First-principles data

| Formula | Case | Functional | Remark | Result |
|---|---|---|---|---|
| reaction Cu(P(CH3)3)(acac)* → Cu(acac)* + P(CH3)3* on Al-terminated θ-CuAl2(001) precovered with 2.7 CH3CH(CH2)CH3 per nm² | 1.83 nm² cell, acac: acetylacetonate | harmonic transition-state theory on rev-vdW-DF2 | this method missed its lab check on clean surfaces' barriers; the saddle has no imaginary mode on a rigid slab; the surface itself rearranges; the search may have missed a lower arrangement of the layer; may be too fast, as any rise to the separated fragments isn't counted; further bonds break past the saddle | log₁₀ of the reaction probability per gas-surface collision at 300 °C, without blocking by the layer 0.0 |
| the reaction H2O* → OH* + H* on Si-terminated tetragonal WSi2(112) precovered with 14.5 O per nm² | 1.24 nm² cell | r2SCAN+rVV10//rev-vdW-DF2 | the same calculation in rev-vdW-DF2 missed its lab check on clean surfaces' barriers; the layer has a lower arrangement that the search missed; the surface itself rearranges; the layer rearranges into a higher form than its reference, and a lower one may exist; may include a further rebuilding of the surface; any barrier to entering the layer is left out; only an estimate, as no saddle converged | TS energy vs. gas-phase reactant -0.10 eV |